Compound & Symmetry & Theory & Enthalpy of formation [eV per atom] \\
\hline
Sc4BiSb3S4 & I4mm & hybrid DFT (HSE06) & -1.3 \\
CdSnO3 & P2_1/m & r²SCAN+D3(BJ) & -1.6 \\